Task: estimate the HSE result for the nitrogen-silicon pair (Nᵢ–Si_Al) in aluminum nitride (charge -1, spin 1/2, about C1 symmetry, nucleus: N with 3 Al at 1.84 to 1.95 Å and 1 Si at 1.85 Å, 1.85 Å from the atom with the most spin) (remark: this charge is never the stable one).
Answer: a_iso(¹⁴N) 32.9 MHz, ¹⁴N dipolar HFCC A_dip (A∥ = A_iso + 2A_dip) 2.93 MHz, Voronoi spin population of the atom 0.071 electrons, spin-up minus spin-down s occupation in the atom's PAW sphere 0.011 electrons and integrated p spin density inside the atomic PAW sphere 0.035 electrons

Q: What does DD-PBE0 on HSE06 geometries give for a tungsten interstitial defect (Wᵢ) in gallium nitride (charge +1, spin 1/2, about Cs symmetry, nucleus: N with 3 Ga at 1.96 to 2.00 Å and 1 W at 2.15 Å, 2.15 Å from the atom with the most spin, mean of 2 alike)?
A: The a_iso(¹⁴N) is 3.81 MHz, the ¹⁴N dipolar HFCC A_dip (A∥ = A_iso + 2A_dip) is 3.45 MHz, the CQ(¹⁴N) is -0.90 MHz and the Voronoi spin population of the atom is 0.068 electrons.

Task: estimate the r2SCAN on HSE06 geometries result for the nitrogen-boron pair (NB–BN) in h-boron nitride (at the measured lattice, charge +1, spin 1/2, about Cs symmetry, nucleus: N with 3 B at 1.44 to 1.50 Å, 2.65 Å from the atom with the most spin) (remark: in a test radical the isotropic part was over 25% off the all-electron value).
Answer: a_iso(¹⁴N) 3.41 MHz and ¹⁴N dipolar HFCC A_dip (A∥ = A_iso + 2A_dip) 2.79 MHz